Simulation summary

* FeTi2O5 in P-1: r2SCAN meta-GGA largest spin moment on one atom 3.607 μB
* HfN in P63/mmc, neutral C interstitial, 36-atom cell: DFT (PBEsol) density of states within about 0.4 eV of the Fermi level 0.245 states/eV per atom
* Cs1 Fe2 P1 Sb1 in Cmcm: TM density of states within about 0.4 eV of the Fermi level 0.693 states/eV per atom, spin polarisation near the Fermi level -54.49 %, largest spin moment on one atom 0.914 μB
* ScNb8 in I4/mmm: HSE06 hybrid DFT density of states within about 0.4 eV of the Fermi level 1.033 states/eV per atom
* Ba1 Co1 Si1 in P4/nmm, neutral Ba interstitial, 24-atom cell: DFT (PBEsol) (remark: doubtful) net spin moment of the cell 0.000 μB
* Ti3Pt3GeSi2 in Imm2, neutral Ge vacancy, 36-atom cell, from the pure elements: r2SCAN meta-GGA defect formation energy 4.12 eV
* Cr1 Ir4, (110)-oriented film, about 8 Å thick ({210} on the underlying cubic axes), with Co for the outermost Ir: HSE06 hybrid DFT density of states within about 0.2 eV of the Fermi level 0.514 states/eV per atom, spin polarisation near the Fermi level 30.19 %, largest spin moment on one atom 3.042 μB
* Ga4 H4 K3 Rb1 in Pm: HSE06 hybrid DFT (remark: doubtful: it includes the strain energy of another functional's geometry) energy of mixing from KGaH and RbGaH in the R-3m structure 1.662 meV/atom
* Ge1 O4 Zr1 in I41/a, vanadium incorporated on the Zr sublattice, 1 in 8: r2SCAN meta-GGA net spin moment of the cell 1 μB, largest spin moment on one atom 0.977 μB
* Mg1 Pb1 Se5 Sn3 in Cm: SevenNet-l3i5 (machine-learned potential) transverse speed of sound in a polycrystal 1.831 km/s, elastic Debye temperature 202.7 K
* orthorhombic LaScO3 in Pnma, Hf substituting for Sc, 1 in 8: r2SCAN+rVV10 (remark: doubtful: it includes the strain energy of another functional's geometry) substitution energy 1.86 eV
* Ag3 Bi8 Ca4 in P-4m2, neutral Ca vacancy defect (11-fold site), 30-atom cell, from the pure elements: BLYP (remark: doubtful: it includes the strain energy of another functional's geometry) defect formation energy 1.56 eV
* ordered Sb2Se0.5Te2.5 in Imm2, neutral Se antisite on the Te site (site 4 of 5), 30-atom cell, from the pure elements: r2SCAN meta-GGA (remark: doubtful: the cells may differ in a second way, such as a distortion that only some of them made, so their differences needn't come from the stated change) defect formation energy -0.29 eV
* Bi2 Fe1 Hf1 O6(010) in P21/c, 9.0 Å film: AM05 net moment 0.40 μB/atom
* Hf1 Pt1 Se6 Sn1 in R3: rVV10 (remark: doubtful: the gap is so narrow that the bands may be inverted) hole mass (harmonic mean over directions) 0.336 m_e
* Cu1 Pt1 Zr4(100) in I422, 10.0 Å film: PET-MAD-S 1.6 (machine-learned potential) surface energy 1.89 J/m2